Pt5Sn (Cmmm, No. 65) / optB86b-vdW / D(E) averaged from about 0.2 eV below to about 0.2 eV above E_F: 0.894 states/eV per atom
Pt4Pd3Sb (I4/mmm), (100) surface, 4.0 Å film / HSE06 hybrid DFT / D(E) averaged from about 0.2 eV below to about 0.2 eV above E_F: 0.532 states/eV per atom
CoGaGe (F-43m) / GGA-PBEsol / D(E) averaged from about 0.2 eV below to about 0.2 eV above E_F: 0.643 states/eV per atom / mean Fermi speed: 5.933 10⁵ m/s / G_Hill: 44.94 GPa / isotropic Young's modulus in the Voigt–Reuss–Hill (VRH) scheme: 121.8 GPa / single-crystal elastic constant C11: 190.8 GPa / single-crystal elastic constant C12: 114.2 GPa
NbCr(110) surface (Pm-3m, No. 221), t_film = 4.3 Å / GGA-PBEsol / D(E) averaged from about 0.2 eV below to about 0.2 eV above E_F: 1.360 states/eV per atom / spin polarization around the Fermi energy: -2.99 % / maximum local spin moment: 1.341 Bohr magnetons
CaMgLa2(110) surface (P4mm, No. 99), t_film = 13.0 Å / r2SCAN meta-GGA / D(E) averaged from about 0.2 eV below to about 0.2 eV above E_F: 1.207 states/eV per atom
Mg3Sc4Cu(110) surface (P4/mmm, No. 123), t_film = 11.5 Å / HSE06 hybrid DFT / D(E) averaged from about 0.2 eV below to about 0.2 eV above E_F: 0.815 states/eV per atom
Sr2Pt2Sn(100) surface (C2/c, No. 15), t_film = 9.8 Å / rev-vdW-DF2 (remark: doubtful) / D(E) averaged from about 0.2 eV below to about 0.2 eV above E_F: 0.388 states/eV per atom
fluorite protactinium dioxide(111) surface, t_film = 12.5 Å / r2SCAN meta-GGA / D(E) averaged from about 0.2 eV below to about 0.2 eV above E_F: 0.903 states/eV per atom
BaIrGe(100) surface (P4/nmm, No. 129), t_film = 6.3 Å / r²SCAN+SOC / D(E) averaged from about 0.2 eV below to about 0.2 eV above E_F: 0.465 states/eV per atom
ZrMoN (P4/nmm, No. 129) / HSE06 hybrid DFT / D(E) averaged from about 0.2 eV below to about 0.2 eV above E_F: 0.311 states/eV per atom
Sc2CoGa(110) surface (Fm-3m, No. 225), t_film = 9.0 Å / SOGGA (remark: not the ground state) / D(E) averaged from about 0.2 eV below to about 0.2 eV above E_F: 0.791 states/eV per atom / maximum local spin moment: 0.000 Bohr magnetons
Hf3Pd2NiGaAl2, (010) film, about 12 Å thick ({10-10} on the underlying hexagonal axes) / HSE06 hybrid DFT / D(E) averaged from about 0.2 eV below to about 0.2 eV above E_F: 0.422 states/eV per atom
Sr5Mg(10-10) surface (P-62m, No. 189), t_film = 12.1 Å / r2SCAN meta-GGA (remark: doubtful) / D(E) averaged from about 0.2 eV below to about 0.2 eV above E_F: 0.973 states/eV per atom
V4W5(110) surface (I4/mmm, No. 139), t_film = 13.0 Å / GGA-PBEsol / D(E) averaged from about 0.2 eV below to about 0.2 eV above E_F: 0.783 states/eV per atom
La2Cu2Ga(101) surface (P4/mbm, No. 127), t_film = 7.0 Å / optB86b-vdW / D(E) averaged from about 0.2 eV below to about 0.2 eV above E_F: 0.827 states/eV per atom
Sr3Cu2In4 (C2/m, No. 12) / AM05 / D(E) averaged from about 0.2 eV below to about 0.2 eV above E_F: 0.500 states/eV per atom
TiTaMo2 (P4mm), (110) surface, 11.1 Å film / HISS / D(E) averaged from about 0.2 eV below to about 0.2 eV above E_F: 0.644 states/eV per atom
MnNiCu2(100) surface (I-4m2, No. 119), t_film = 3.6 Å / r²SCAN+rVV10 / D(E) averaged from about 0.2 eV below to about 0.2 eV above E_F: 0.477 states/eV per atom / maximum local spin moment: 4.251 Bohr magnetons
NbWMo2 (F-43m), (110) surface, 6.7 Å film / r²SCAN+SOC / D(E) averaged from about 0.2 eV below to about 0.2 eV above E_F: 1.022 states/eV per atom
ScAu2Al (Fm-3m) / GGA-PBEsol / D(E) averaged from about 0.2 eV below to about 0.2 eV above E_F: 0.446 states/eV per atom / mean Fermi speed: 7.032 10⁵ m/s
Ti2Pt3Zn(100) surface (C2/m, No. 12), t_film = 4.1 Å / r²SCAN+rVV10 / D(E) averaged from about 0.2 eV below to about 0.2 eV above E_F: 0.614 states/eV per atom / spin polarization around the Fermi energy: 18.19 % / maximum local spin moment: 0.290 Bohr magnetons
Ni2InSn2, (100) thin film, ~9 Å slab cut parallel to {100} of the tetragonal parent structure, with Sb occupying the outermost Sn sites / HSE06 hybrid DFT (remark: doubtful) / D(E) averaged from about 0.2 eV below to about 0.2 eV above E_F: 0.403 states/eV per atom
BaLaAl2Ge2 (P-3m1), (11-20) surface, 8.6 Å film / GGA-PBEsol / D(E) averaged from about 0.2 eV below to about 0.2 eV above E_F: 0.528 states/eV per atom
HgSn3SbP(010) surface (P2_1/m, No. 11), t_film = 7.9 Å / GAM / D(E) averaged from about 0.2 eV below to about 0.2 eV above E_F: 0.379 states/eV per atom
Pd7Al3 (C2/m), (110) surface, 11.6 Å film / r2SCAN meta-GGA / D(E) averaged from about 0.2 eV below to about 0.2 eV above E_F: 0.323 states/eV per atom
Al5S8(001) surface (F-43m, No. 216), t_film = 4.9 Å / r²SCAN+D3(BJ)-ATM / D(E) averaged from about 0.2 eV below to about 0.2 eV above E_F: 0.389 states/eV per atom
AuAg (P-6m2), (11-20) surface, 4.3 Å film / r²SCAN+rVV10 / D(E) averaged from about 0.2 eV below to about 0.2 eV above E_F: 0.244 states/eV per atom
B2 CaPd(110) surface, t_film = 14.7 Å / HISS / D(E) averaged from about 0.2 eV below to about 0.2 eV above E_F: 0.297 states/eV per atom
CoCrP2(010) surface (P2_1/m, No. 11), t_film = 7.7 Å / DFT-LDA / D(E) averaged from about 0.2 eV below to about 0.2 eV above E_F: 0.923 states/eV per atom / spin polarization around the Fermi energy: -5.70 % / maximum local spin moment: 1.101 Bohr magnetons
Zn2Ga2Al3 (C2/m), (100) surface, 11.4 Å film / r2SCAN meta-GGA / D(E) averaged from about 0.2 eV below to about 0.2 eV above E_F: 0.358 states/eV per atom
Nb2CoSi2(010) surface (C2/m, No. 12), t_film = 7.3 Å / r2SCAN meta-GGA / D(E) averaged from about 0.2 eV below to about 0.2 eV above E_F: 0.801 states/eV per atom
CaRh2GaGe(100) surface (I4mm, No. 107), t_film = 8.3 Å / r2SCAN meta-GGA / D(E) averaged from about 0.2 eV below to about 0.2 eV above E_F: 0.549 states/eV per atom